Calculated properties

## Sn3Ge9Si2 [P1], neutral germanium vacancy (V(Ge)) (site 2 of 9), vs. pure elements, 28 atoms/cell
GGA-PBEsol results
defect formation enthalpy ΔHf: 1.76 eV

## La3Y2 [R-3m], (10-11) surface, thickness t = 9.3 Å
GGA-PBEsol results
surface energy σ: 1.03 J m-2